Br-terminated Si(100)-(2×1) (one Br per dimer atom), surface Br atom (bonded to Al of the adsorbate; 2.8 Å above the adsorbate-free surface's top heavy atom) beside reacted AlMe2Cl (split into CH3AlBrCl (with Br from the slab, with no bond to the surface) and CH3 (on Si)), coverage 0.85 per nm²
functional: HSE06 ΔSCF on r2SCAN+rVV10 geometries
remark: its lab check passed, but had no case like this; other products may be lower
Br 3d5/2 BE (vs. E_vac of the adsorbate-free surface, one-point calibration to experiment): 74.25 eV

zirconium boride in P6/mmm, #191, Ga solute, rich limits set by the pure elements or spontaneous vacancies, ignoring other compounds
functional: RPBE on r2SCAN geometries
remark: not checked against measurements; may not be converged with the cell's size; this route is in doubt
equilibrium E_a for interstitial diffusion from the ground-state site, Zr-rich: 10.90 eV
equilibrium E_a for interstitial diffusion from the ground-state site, B-rich: 10.38 eV

an extra Sb atom in amorphous SiBCN with 8% H, charge 0, mean over cells
functional: PBEsol on r2SCAN geometries
remark: not checked against measurements; the glass is a bond-switching model; charge or spin leaves the guest in some cells; the guest binds to a flaw of the glass in some cells; may be too low, as a lower state was found
migration barrier over 10 Å from the lowest-energy site: 2.10 eV

non-crystalline In–Ga–Zn oxide with [In]:[Ga]:[Zn] = 1:2:1, O atom (bonded to 3 Ga and 1 Zn; to 3 Ga without the defect; 2.39 Å from the defect) at an O vacancy (charge +2; the missing O was bonded to 2 Ga and 2 Zn; nearest metals Ga at 2.1 Å, Zn at 2.2 Å, Zn at 2.5 Å, Ga at 2.6 Å and Ga at 3.4 Å)
functional: DFT (r2SCAN)
remark: not checked against measurements; a learned potential made the glass; without the cell's charged background, about 0.2 eV higher per unit of positive charge; with the core hole its sign may differ
initial-state chemical shift of the O 1s binding energy from its mean in the defect-free film: 0.80 eV
defect-induced initial-state shift in the O 1s binding energy of the same atom: 0.71 eV

single chromium atom on the (10-10) face of ruthenium
functional: DFT (PBEsol)
remark: the same calculation in r2SCAN+rVV10 missed its lab check on metal adatoms
energy of adsorption from the free atom (negative for stable adsorption): -4.115 eV

V_O defect in the interface region of GeO2 on Ge(001), 1.9 Å into the amorphous GeO2 from interface 1, total charge 0, reaction: Ge-Ge + H2O → Ge-OH + H-Ge
functional: hybrid DFT (HSE06)
remark: one path at one site in one model; may include a change elsewhere in the stack; the products have a lower arrangement; not checked against measurements
energy of the final state with respect to the neutral site plus free H2O: 0.59 eV

Ag_Ru substitution at the Σ3 (111)[1-10] STGB in CsCl-type RuAl, 6.49 solute atoms per nm²
functional: DFT (r2SCAN)
remark: the solute's site lies off the boundary plane
minimum Ag–Al separation: 2.66 Å
minimum Ag–Ru separation: 2.92 Å
Bader partial charge on the Ag solute: -0.90 e
segregation-induced normal expansion of the grain boundary, relative to the undecorated boundary: 0.18 Å

SiO2-covered Si(001) (model #3), added O atom (bonded to 2 Si at 1.64 to 1.65 Å with an angle of 135°; 1.7 Å into the Si from the interface) at a regular Si-Si bond with added O (charge 0; 1.5 Å into the Si from the interface) in a stack
functional: hybrid DFT (HSE06)
remark: one small model of the interface
oxygen partial atomic charge (IAO scheme, ground state): -0.91 e

aqueous [Ga(C2O4)3]³⁻, octahedral, singlet, ligand bound by 6 carboxyl O; ligand, in any protonation state: oxalate
functional: ωB97M-V/SMD//B3LYP-D4 with 12 explicit outer waters
total IAO charge on the outer water molecules: -0.67 e

cubic yttrium(III) oxide, Sb substituting for Y (SbY), in its lowest form at each charge
functional: DD-r2SCAN
remark: not checked against measurements
trap level E_t − E_v (2+/0): 4.03 eV
linear pressure coefficient of ε(+2/0) − E_VBM: 37 meV/GPa
pressure coefficient of the energy separation from the (+2/0) level up to the CBM: -8 meV/GPa

a-Si3N4 (4.3 F nm⁻², 4.3 NH nm⁻²), etch step (*N)2(*NH)SiF + HF(g) → (*N)2SiF2···*NH2 (HF adding across the Si-N back bond (to *NH)), at the Si that starts bonded to F at 1.59, N at 1.69, N at 1.80 and N at 1.84 Å, 1.16 nm² cell
functional: RPBE//r2SCAN+rVV10
remark: r2SCAN+rVV10 missed its lab check on barriers; its edge-sharing tetrahedra may be unusually reactive; one patch of a glass that a learned potential made; one site of one small amorphous model; other bonds change too; the surface is metastable, as it has a lower form
activation energy of the reverse reaction: 4.20 eV

bare monoclinic HfO2(001), C atom (in C4H10Al; bonded to 3 H and C; one of 2 alike) of reacted AlEt3 (split into C4H10Al (on Hf and O) and C2H5 (on Hf)), coverage 0.95 per nm²
functional: PBEsol ΔSCF on r2SCAN+rVV10 geometries
remark: its lab check passed, but had no case like this; the surface is metastable, as it has a lower form; other products may be lower
C 1s BE (vs. E_vac of the adsorbate-free surface, one-point calibration to experiment): 289.76 eV

trigonal lithium metaniobate, Mn substituting for Nb (MnNb), with the pure elements as reservoirs
functional: hybrid DFT (HSE06)
remark: a hybrid suits this metal reservoir poorly; not checked against measurements
E_f(q = -2, E_F = E_VBM): 10.49 eV
E_f(q = -3, E_F = E_VBM): 13.84 eV

rutile-phase GeO2 (space group P42/mnm) with 4.17% of the Ge atoms replaced by Sb (1.5×10²¹ cm⁻³), periodic array of neutral dopants, at the undoped r2SCAN lattice, no spin-orbit coupling
functional: TASK on r2SCAN geometries
remark: the same calculation in HSE06 missed its lab check; the Fermi level is uncertain
Fermi level position above the VBM: 4.471 eV
blue shift of the absorption edge: 1.328 eV

an N vacancy with added H near the interface of SiO2 on GaN(1-100), 0.5 Å into the GaN from interface 1
functional: hybrid DFT (HSE06)
remark: one site in one model; includes a wider rearrangement of the stack; the carrier is trapped on other atoms nearby; not checked against measurements
binding energy of H relative to a free H atom (positive if bound), charge state 0 before and after binding: 2.49 eV

rhombohedral bismuth triselenide, K substituting for Bi (KBi), with the pure elements as reservoirs
functional: r2SCAN+rVV10 with HSE06 band edges
remark: not checked against measurements
formation energy for E_F in the middle of the band gap: -0.64 eV
favored charge state for the Fermi level at the gap center: -2 e